DFT results

According to PBEsol, neutral Au on the Pd site (site 3 of 3) in Pd₂Au₃Cu [C2/m, No. 12] (supercell of 36 atoms) has a density of states within about 0.4 eV of the Fermi level of 0.424 states/eV per atom.

At the TM level, Au₄Ag₃In₂ [C2/m, No. 12] (remark: doubtful: it includes the strain energy of another functional's geometry) shows an energy of formation of -0.14 eV/atom.

At the BLYP level, the (100) facet of FeRh₂Co [I-4m2, No. 119] (7.3-Å-thick slab) shows a density of states within about 0.2 eV of the Fermi level of 1.542 states/eV per atom, a spin polarisation near the Fermi level of -12.84 % and a largest spin moment on one atom of 3.085 μB.

According to HSE06, Ta₅NbC₆ [P-3m1, No. 164] has a density of states within about 0.4 eV of the Fermi level of 0.240 states/eV per atom.

At the PBE0 level, substitutional Ag on the Pd site in KNaPdSe₂ [Cmc2₁, No. 36] (1 of 6 replaced) shows a calculated gap between filled and empty levels of 1.469 eV, a net spin moment of the cell of 1 μB and a largest spin moment on one atom of 0.187 μB.

At the MACE-MPA-0 (machine-learned potential) level, the (10-10) facet of rhenium(VI) oxide (ReO₃) [P6/mmm, No. 191] (6.2-Å-thick slab) shows a surface energy of 1.04 J/m2.

According to LDA, the (311) surface of AuIn2 [Fm-3m] (5.9 Å film) has a work function of 4.37 eV.

According to r2SCAN, the (001) surface of NpS [Fm-3m] (5.4 Å film) has a net moment of 2.11 μB/atom.

According to LAK, Zr₅Al [P-62m, No. 189] has a density of states within about 0.4 eV of the Fermi level of 0.794 states/eV per atom.

At the HSE06 level, substitutional Au on the Ge site in α-germanium(II) telluride (1 of 16 replaced) (remark: doubtful: it includes the strain energy of another functional's geometry) shows a substitution energy of 0.42 eV.

According to r2SCAN, substitutional Pt on the Ni site (site 1 of 2) in La-438 (La₄Ni₃O₈) [I4/mmm, No. 139] (1 of 6 replaced) has a density of states within about 0.4 eV of the Fermi level of 0.089 states/eV per atom, a net spin moment of the cell of 3.996 μB and a largest spin moment on one atom of 0.937 μB.

According to HSE06, HfIrIn [P-62m, No. 189] (remark: doubtful: it includes the strain energy of another functional's geometry) has an energy of formation of -0.76 eV/atom.

According to HSE12, the (100) facet of Cr₈N [P4₂/mnm, No. 136] (8.2-Å-thick slab) (remark: doubtful: it includes the strain energy of another functional's geometry) has a surface energy of 3.54 J/m2.

At the r2SCAN level, neutral Ga on the Al site (site 3 of 3) in InGa₃Al₄As₈ [C2, No. 5] (vs. pure elements, 32 atoms/cell) shows a defect formation energy of 0.36 eV.

At the r2SCAN level, a neutral missing Sc atom in ScHfZr₂ [P4/mmm, No. 123] (supercell of 32 atoms) shows a density of states within about 0.4 eV of the Fermi level of 1.349 states/eV per atom.

According to SevenNet-l3i5+D3(BJ) (machine-learned potential), a two-dimensional (2D) nanosheet of Sn₃S₄Se₂ [C2/m, No. 12] (1 layer thick) has an energy of formation of -0.40 eV/atom.

According to r²SCAN+rVV10, substitutional Mn on the Ru site (next to 4 Al, 6 Ru and 4 Ta) in TaRu₅Al₄ [P4/mmm, No. 123] (1 of 20 replaced) has a density of states within about 0.4 eV of the Fermi level of 0.549 states/eV per atom.

According to r²SCAN+D4, the (001) facet of lithium cadmium borate (LiCdBO₃) [P-1, No. 2] (16.5-Å-thick slab) has a surface energy of 0.51 J/m2.

At the PBEsol level, neutral Np on the Al site in NpAl₃ [Pm-3m, No. 221] (in the aluminum-rich limit, using a cell of 32 atoms) shows a defect formation energy of 1.17 eV.

According to PBEsol, the (10-10) surface of TaNiSi [P-62m] (5.3 Å film) has a density of states within about 0.2 eV of the Fermi level of 0.961 states/eV per atom.

According to r2SCAN, the (100) facet of Zr₂Sn [I4/mmm, No. 139] (9.3-Å-thick slab) has a work function of 3.84 eV.

According to HLE17, the (100) surface of In2TeS4 [I4/m] (7.3 Å film) has an electron affinity of 5.20 eV.

According to HISS, the (001) facet of manganese disilicide (MnSi₂) [I4/mmm, No. 139] (7.3-Å-thick slab) has a net moment of 0.92 μB/atom.

According to PBEsol, MAX-phase Zr₂InN has a density of states within about 0.4 eV of the Fermi level of 0.395 states/eV per atom.

At the HISS level, the (11-20) facet of Mn₂AuN [R-3m, No. 166] (4.3-Å-thick slab) shows a calculated band gap of 0.00 eV.

At the r2SCAN level, the (110) facet of ScCrO₄ [I4₁/amd, No. 141] (7.2-Å-thick slab) shows a mean distance to the nearest neighbour of 1.756 Å, a distance between the film's outermost nuclei of 6.720 Å and a shortest distance between two atoms of 1.657 Å.

According to HISS, the (11-20) surface of Co3NiCu2 [P-6m2] (3.7 Å film) has a calculated band gap of 0.00 eV.

According to HSE06, the (100) facet of AlZrTaO₆ [P4₂nm, No. 102] (7.0-Å-thick slab) has an ionization energy of 8.65 eV.

According to HSE06, substitutional Lu on the Mg site (4-fold site) in magnesium boronitride (Mg₃BN₃) [P4/mmm, No. 123] (1 of 12 replaced) has a calculated widest gap near the Fermi level of 0.718 eV and a calculated gap between filled and empty levels of 0.000 eV.

At the r2SCAN level, Mn₂CoPd₂Ni₃ [Pmm2, No. 25] shows a lattice constant a of 3.630 Å, a lattice constant b of 3.720 Å and a lattice constant c of 7.465 Å.

According to LDA, the (110) facet of HfIrCoAl [F-43m, No. 216] (4.3-Å-thick slab) has a density of states within about 0.2 eV of the Fermi level of 0.550 states/eV per atom and a largest spin moment on one atom of 0.000 μB.

At the r²SCANh level, Ba₃NiO₄ [R-3c, No. 167] shows a calculated gap between filled and empty levels of 2.706 eV and a largest spin moment on one atom of 1.494 μB.